DFT results

Q: What does r²SCAN give for AuAgZnIn (No. 216)?
A: The ρ_calc is 11.38 g/cm^3, the mean nearest-neighbor separation is 2.843 Å, the a-axis length is 6.565 Å and the mean distance between the gold site and the 8 closest atoms is 2.843 Å.

Task: estimate the GGA-PBEsol result for Y3Si (No. 221).
Answer: electronic DOS in a window of about ±0.2 eV centered on the Fermi energy 1.189 states/eV per atom, ⟨vF⟩ 3.397 10⁵ m/s, polarization-averaged intraband plasma energy 4.402 eV and bulk resistivity × MFP, directional mean 10.25 10⁻¹⁶ Ω m²